Simulation summary

| Crystal | Space group | Theory | CBM effective mass [m_e] |
|---|---|---|---|
| TlMnCrI6 | P312 | r2SCAN+U+rVV10 | 1.10 |